First-principles data

r2SCAN meta-GGA predicts that the neutral O vacancy (next to 1 Ti) in K2TiFeO6 [P4mm] (40-atom cell) has an average outward displacement of the defect's nearest neighbors of 1.222 Å and a maximum atomic displacement in the host lattice of 1.222 Å.